1. Sc3SiSe2 [Immm]: DFT-r2SCAN E_form -1.54 eV per atom
2. CeCrF6 [Fm-3m]: r²SCAN+U E_form -3.67 eV per atom
3. Ag₂Mg₃ [R3̄m]: DFT-r2SCAN net spin moment 0.00 μB/atom
4. Ca₂O₆PtRh [C2/m]: DFT-r2SCAN net spin moment 0.00 μB/atom
5. defect chalcopyrite cadmium gallium sulfide, (100) facet: r²SCAN+rVV10 (remark: about 0.5 eV less on a face of like energy) semi-local DFT electron affinity (EA) 4.75 eV, ionisation potential from a semi-local functional 7.50 eV
6. Ag₂CdSiTe₄ [I4̄2m]: DD-r²SCANH with spin-orbit coupling computed energy gap 0.98 eV
7. wolframite-type MnMoO4 [P2/c]: DFT-r2SCAN computed energy gap 1.21 eV
8. Ag₇Li₃Sn₂ [Fmmm]: DFT-r2SCAN atomic volume 17.6 A^3/atom
9. C₃In₂N₆ [R3̄c], (112̄0) facet: r²SCAN+rVV10 surface energy σ 0.72 J/m^2
10. hexagonal Mn₅Si₃: DFT-r2SCAN E_form -0.38 eV per atom [measured: formation enthalpy = -230.1 kJ/mol, or -0.29813 eV/atom]
11. Fe₈Tc [Fmmm]: DFT-r2SCAN crystallographic density D_x 8.29 g/cm^3, energy relative to competing phases 20 meV/atom, cohesive energy of the solid 4.82 eV per atom, DOS at E_F 0.75 per eV per atom
12. Dy₂Rh₃Si [R3̄m]: DFT-r2SCAN K_0 157 GPa
13. BiGaSn₂ [I4̄2d]: DFT-PBEsol E_form 0.08 eV per atom
14. BCuMg₂S₄ [I4̄]: DFT-HSE06 computed minimum direct band gap 3.26 eV
15. CoLa₆Pb₂ [Fm3̄m]: DFT-r2SCAN atomic volume 31.6 A^3/atom
16. CuAu-ordered GaAs₀.₅P₀.₅: DD-r²SCANH with spin-orbit coupling E_g^dir − E_g (DD-r2SCANH) 0.00 eV
17. FeLiNiO₄ [C2/c]: r²SCAN+U shear modulus μ 56 GPa, tensile modulus 147 GPa
18. Al₉CaNi [P6₃/mmc]: DFT-r2SCAN net spin moment 0.00 μB/atom
19. luzonite-type In₀.₂₅Ga₀.₇₅As: HSEsol computed energy gap 0.98 eV [measured: In0.25Ga0.75As (alloy, F-43m): band gap = 1.18 eV (film, strained on GaAs, optical measurement)]
20. Ti2Ge [P63/mmc]: r²SCAN+rVV10 crystallographic density D_x 6.01 g/cm^3, energy relative to competing phases 59 meV/atom, cohesive energy of the solid 5.26 eV per atom, DOS at E_F 0.09 per eV per atom
21. BeP₂Ti₃ [Pnma]: DFT-r2SCAN particle elongation (Gibbs–Wulff construction) 1.13, ECS flatness 1.03, proportion of the equilibrium particle surface occupied by the dominant facet type 37 %, average surface energy γ_avg of the Wulff particle 1.94 J/m^2, energy of formation for a particle 5 nanometres in size -0.878 eV per atom, equilibrium morphology sphericity 0.94
22. Ti2ZnC [P63/mmc], (10-10) surface: DFT (LDA) surface energy σ 1.85 J/m^2
23. europium monosilicide [Cmcm]: DFT-r2SCAN atomic volume 24.9 A^3/atom
24. Br₇GaS [Pc]: DFT-HSE06 computed minimum direct band gap 3.16 eV, computed fundamental gap including spin–orbit effects 3.02 eV
25. CaCu₂In [Pmma]: DFT-r2SCAN atomic volume 19.1 A^3/atom
26. ScFe2 [Fd-3m], (100) surface: DFT-r2SCAN work function 3.55 eV
27. Hg₇Mg₈PbS₃₂Zn₁₆ [P4̄2m]: r²SCANh atomic volume 22.0 A^3/atom
28. Ce4Pd3Bi8 [P-4m2], (001) surface: DFT-r2SCAN (remark: on the Ce side of (001), next to Ce) H₂S dissociation barrier relative to the adsorbed molecule at the r2SCAN level 0.05 eV, r2SCAN energy of H₂S fragments coadsorbed on neighboring sites -1.26 eV, DFT-r2SCAN transition-state energy for bond cleavage in H₂S -0.487 eV
29. O₄₈OsPb₁₆Ti₃Zr₁₂ [P1], (11̄0) facet: DFT-r2SCAN surface energy σ 1.08 J/m^2
30. MnPt₅Sn [P4/mmm]: DFT-r2SCAN net spin moment 0.62 μB/atom
31. KZC [Pnma]: DFT-HSE06 computed energy gap 5.96 eV
32. GeO₆TeZn [P312]: DFT-r2SCAN atomic volume 10.8 A^3/atom